DFT results

| crystal | space group | system | method | remark | result | expt. |
|---|---|---|---|---|---|---|
| orthorhombic BeSiN₂ | No. 33 | -0.8% uniaxial strain along [010] | r²SCAN | - | strain energy 0.819 meV atom⁻¹; axial stress under uniaxial loading (tensile positive) -3.655 GPa | - |
| monoclinic ZrPdGe₄ | No. 10 | - | PBEsol | - | D_calc 7.475 g cm⁻³; ⟨dNN⟩ 2.587 angstrom; length of lattice vector a 5.067 angstrom; b-axis lattice constant 3.042 angstrom; c 7.040 angstrom; conventional unit cell angle β 91.77 deg | - |
| Ca3Mn2N4 | C2/m | spins alternating (010) planes | SOGGA | - | total magnetic moment per atom 0.00 μB per atom | - |
| hexagonal TiCu₂Al | No. 194 | -1.5% biaxial strain in the (0001) plane | r²SCAN-L | - | DOS within ~0.2 eV of EF 0.477 states/eV per atom; strain energy 6.297 meV atom⁻¹; direction-averaged in-plane stress σip (positive for tension) -5.130 GPa | - |
| hexagonal CaO | No. 194 | - | MS0 | - | electron band mass 0.86 m₀ | CaO (phase not stated): electron mass 0.68 m_e (700 to 800 K, polaron, Hall mobility) |
| monoclinic Ti₃Si₄Ge₂ | No. 5 | - | PET-OMAD-S (machine-learned potential) | - | atomic volume 14.3 Å³ per atom | - |
| cubic BaNi₄InO₇ | No. 216 | spins parallel | r²SCAN | - | total magnetic moment per atom 0.69 μB per atom | - |
| trigonal Ag₈CuBi₃ | No. 156 | - | PBEsol | without LO-TO splitting | maximum zone-center phonon frequency (no LO-TO splitting) 210 1/cm | - |
| tetragonal Cs₂FeF₅ | No. 123 | - | HSE06 | - | theoretical band gap 4.90 eV | - |
| cubic Li₉NS₃ | No. 221 | - | PBEsol | - | median energy of optical excitations 6.453 eV | - |
| YV2Ru3 | P4/mmm | - | r²SCAN | - | atomic volume 15.5 Å³ per atom | - |
| Ga2Te3 | Fmm2 | - | r²SCAN+D3(BJ) | - | D_calc 6.103 g cm⁻³; ⟨dNN⟩ 2.709 angstrom; length of lattice vector a 3.875 angstrom; b-axis lattice constant 20.72 angstrom; c 7.080 angstrom; ⟨d⟩ from the Ga site to its 6 NNs 2.925 angstrom | Ga2Te3 (cubic, F-43m): density 5.57 g/cm³ (298 K) |